{"compound": "(0001) InSe3Si surface", "space_group": "P-31m, No. 162", "method": "r2SCAN+rVV10", "electron affinity χ from a semilocal functional [eV]": 4.83, "semilocal ionization energy [eV]": 6.08}
{"compound": "(010) silicon monosulfide surface", "space_group": "Cmc21, No. 36", "method": "r2SCAN+rVV10", "electron affinity χ from a semilocal functional [eV]": 4.77, "semilocal ionization energy [eV]": 5.02}
{"compound": "(0001) ordered In0.5Ga0.5Se surface", "space_group": "P3m1, No. 156", "method": "r2SCAN+rVV10", "remark": "from the mean of two unlike faces", "electron affinity χ from a semilocal functional [eV]": 4.36, "semilocal ionization energy [eV]": 5.19}
{"compound": "(0001) glaserite-type K3O8TmV2 surface", "method": "r2SCAN+rVV10", "remark": "the crystal distorts in a learned potential; 4f levels left out", "electron affinity χ from a semilocal functional [eV]": 2.71, "semilocal ionization energy [eV]": 6.49}
{"compound": "(001) barium zirconate surface", "space_group": "I4/mcm, No. 140", "method": "r2SCAN+rVV10", "remark": "from the mean of two faces 1.7 eV apart", "electron affinity χ from a semilocal functional [eV]": 1.13, "semilocal ionization energy [eV]": 4.89}
{"compound": "La2CoGaO6", "space_group": "R-3", "system": "(11-20) surface", "method": "r2SCAN+rVV10", "electron affinity χ from a semilocal functional [eV]": 4.21, "semilocal ionization energy [eV]": 5.73}
{"compound": "(10-12) CrO6SmTe surface", "space_group": "P-31c, No. 163", "method": "r2SCAN+U+rVV10", "remark": "4f levels left out", "electron affinity χ from a semilocal functional [eV]": 3.46, "semilocal ionization energy [eV]": 6.64}
{"compound": "(010) Bi5KNb4O18 surface", "space_group": "Cm, No. 8", "method": "r2SCAN+rVV10", "remark": "from the mean of two faces 2.6 eV apart", "electron affinity χ from a semilocal functional [eV]": 2.72, "semilocal ionization energy [eV]": 5.83}
{"compound": "(010) BaN2Si surface", "space_group": "Cmce, No. 64", "method": "r2SCAN+rVV10", "electron affinity χ from a semilocal functional [eV]": -1.68, "semilocal ionization energy [eV]": 1.72}
{"compound": "(010) ClO2SbSr surface", "space_group": "Cmcm, No. 63", "method": "r2SCAN+rVV10", "remark": "about 0.6 eV less on a face of like energy", "electron affinity χ from a semilocal functional [eV]": 2.41, "semilocal ionization energy [eV]": 6.02}
{"compound": "MgSb2Te4", "space_group": "R-3m", "system": "(0001) surface", "method": "r2SCAN+rVV10", "electron affinity χ from a semilocal functional [eV]": 4.02, "semilocal ionization energy [eV]": 4.64}
{"compound": "(001) Br2F2Hf surface", "space_group": "P4/mmm, No. 123", "method": "r2SCAN+rVV10", "electron affinity χ from a semilocal functional [eV]": 4.77, "semilocal ionization energy [eV]": 7.69}
{"compound": "(001) calcium-ferrite-type CaGa2O4 surface", "method": "r2SCAN+rVV10", "electron affinity χ from a semilocal functional [eV]": 1.50, "semilocal ionization energy [eV]": 5.61}
{"compound": "(110) silver bismuth tungstate surface", "space_group": "C2/m, No. 12", "method": "r2SCAN meta-GGA", "remark": "about 1.0 eV less on a face of like energy", "electron affinity χ from a semilocal functional [eV]": 3.72, "semilocal ionization energy [eV]": 6.67}
{"compound": "PbAuO2", "space_group": "P-1", "system": "(100) surface", "method": "r2SCAN+rVV10", "remark": "about 0.4 eV more on a face of like energy", "electron affinity χ from a semilocal functional [eV]": 4.23, "semilocal ionization energy [eV]": 4.67}
{"compound": "(110) ordered CuInSe1.5S0.5 surface", "space_group": "C2, No. 5", "method": "r2SCAN+rVV10", "electron affinity χ from a semilocal functional [eV]": 4.87, "semilocal ionization energy [eV]": 5.14}
{"compound": "(10-11) K4O12Zr5 surface", "space_group": "P-3m1, No. 164", "method": "r2SCAN+rVV10", "remark": "edges about 0.7 eV higher on a face of like energy", "electron affinity χ from a semilocal functional [eV]": 2.04, "semilocal ionization energy [eV]": 5.65}
{"compound": "(11-20) O5SrZn4 surface", "space_group": "P3m1, No. 156", "method": "r2SCAN+rVV10", "remark": "the crystal distorts in a learned potential", "electron affinity χ from a semilocal functional [eV]": 3.42, "semilocal ionization energy [eV]": 3.87}
{"compound": "(110) As4Ga2GeZn surface", "space_group": "I-42m, No. 121", "method": "r2SCAN+rVV10", "electron affinity χ from a semilocal functional [eV]": 4.27, "semilocal ionization energy [eV]": 5.11}
{"compound": "(0001) KSbZn surface", "space_group": "P63/mmc, No. 194", "method": "r2SCAN+rVV10", "remark": "about 2.4 eV more on a face of like energy", "electron affinity χ from a semilocal functional [eV]": 0.42, "semilocal ionization energy [eV]": 1.50}
{"compound": "(10-11) boron subphosphide surface", "space_group": "R-3m, No. 166", "method": "r2SCAN+rVV10", "remark": "about 0.6 eV less on a face of like energy", "electron affinity χ from a semilocal functional [eV]": 4.18, "semilocal ionization energy [eV]": 6.83}
{"compound": "(100) monoclinic BiO3Sr surface", "method": "r2SCAN+rVV10", "remark": "about 0.8 eV more on a face of like energy", "electron affinity χ from a semilocal functional [eV]": 3.68, "semilocal ionization energy [eV]": 4.39}
{"compound": "(01-18) CdInPS surface", "space_group": "R3m, No. 160", "method": "r2SCAN+rVV10", "electron affinity χ from a semilocal functional [eV]": 4.55, "semilocal ionization energy [eV]": 5.69}
{"compound": "CuCdGaS3", "space_group": "Cm", "system": "(010) surface", "method": "r2SCAN+rVV10", "electron affinity χ from a semilocal functional [eV]": 4.44, "semilocal ionization energy [eV]": 5.03}
{"compound": "(10-10) wurtzite gallium arsenide surface", "method": "r2SCAN+rVV10", "electron affinity χ from a semilocal functional [eV]": 4.00, "semilocal ionization energy [eV]": 5.04, "measured": "GaAs (F-43m): electron affinity = 4.07 eV (p-type), ionisation energy = 5.5 eV (photoemission threshold)"}
{"compound": "(011) F5RbSb surface", "space_group": "P1, No. 1", "method": "r2SCAN+rVV10", "electron affinity χ from a semilocal functional [eV]": 3.92, "semilocal ionization energy [eV]": 7.66}
{"compound": "(11-1) Br8Cs2Hg2Ni surface", "space_group": "C2/m, No. 12", "method": "r2SCAN+rVV10", "remark": "about 0.6 eV less on a face of like energy", "electron affinity χ from a semilocal functional [eV]": 4.32, "semilocal ionization energy [eV]": 5.28}
{"compound": "AcAlO3", "space_group": "Pm-3m", "system": "(211) surface", "method": "r2SCAN+rVV10", "electron affinity χ from a semilocal functional [eV]": 1.72, "semilocal ionization energy [eV]": 6.42}
{"compound": "(010) orthorhombic calcium zirconate surface", "method": "r2SCAN+rVV10", "remark": "from the mean of two faces 1.3 eV apart; about 1.2 eV more on a face of like energy", "electron affinity χ from a semilocal functional [eV]": 1.09, "semilocal ionization energy [eV]": 5.68}
{"compound": "(100) orthorhombic perovskite terbium cobaltite surface", "method": "r2SCAN+rVV10", "remark": "about 0.3 eV more on a face of like energy; 4f levels left out", "electron affinity χ from a semilocal functional [eV]": 4.77, "semilocal ionization energy [eV]": 5.77}
{"compound": "(110) Ga2GeTe surface", "space_group": "I-42d, No. 122", "method": "r2SCAN+rVV10", "electron affinity χ from a semilocal functional [eV]": 3.85, "semilocal ionization energy [eV]": 4.76}
{"compound": "(001) orthorhombic lead zirconate surface", "method": "r2SCAN meta-GGA", "remark": "from the mean of two faces 0.5 eV apart", "electron affinity χ from a semilocal functional [eV]": 1.69, "semilocal ionization energy [eV]": 5.03}